[DFT (r2SCAN)] PbSi3C3Sn (Pm), +2% biaxial strain in the (001) plane, other dimensions held: softest optical mode frequency at q = 0 (negative if unstable) = 71.00 cm-1
[DFT (PBEsol)] Al2AgCuSe2Te2 (P1, No. 1): softest optical mode frequency at q = 0 (negative if unstable) = 42.57 cm-1
[r2SCAN+D3(BJ)] Bi2STeI2 (P3m1, No. 156): softest optical mode frequency at q = 0 (negative if unstable) = 16.15 cm-1
[DFT (r2SCAN)] CuSrN (P42/mmc, No. 131): softest optical mode frequency at q = 0 (negative if unstable) = 116.6 cm-1